Computed values

compound, symmetry, theory, remark, result
Ti4ZnGa5, P4/m, r²SCAN, "metallic, and in good metals electrons carry most of the heat", Pugh ratio (K/G) 1.50; longitudinal wave speed cL 5.86 km s⁻¹; shear wave velocity 3.48 km s⁻¹; average elastic wave velocity vm 3.85 km s⁻¹; characteristic Debye temperature Θ 461 K; minimal lattice thermal conductivity (k_min) 1.2 W m⁻¹ K⁻¹
La3AuGa3, C2/m, r²SCAN, -, mean atoms-in-molecules (AIM) basin volume for La 25.2 Å³; mean atoms-in-molecules (AIM) basin volume for Au 28.3 Å³; mean atoms-in-molecules (AIM) basin volume for Ga 26.4 Å³